Simulation summary

Crystal & Symmetry & System & Functional & Ground-state Bader charge of P [e] & Bader charge difference Δq of P (defective minus pristine crystal) [e] \\
\hline
zincblende gallium monophosphide & F$\bar{4}$3m, cubic & O-O pair (OP–OP), charge +2, atom: P with 4 Ga at 2.35 to 2.43 Å, 3.7 Å from the defect & r²SCAN & -0.80 & 0.00 \\